Simulation summary

Compound  Symmetry  System  Method  Remark  Result
isolated Ru adatom on the clean, W-terminated WC(0001) surface  -  unreacted on the surface  r2SCAN+rVV10  this method missed its lab check  binding energy against the free atom (positive if bound) 5.97 eV
Ta3N5  Cmcm  interstitial Cu, with the pure elements as reservoirs  r2SCAN with HSE06 band edges  a lower state may be missing; not checked against measurements  formation energy with Fermi level in mid gap 0.37 eV; most stable charge with Fermi level in mid gap 1 e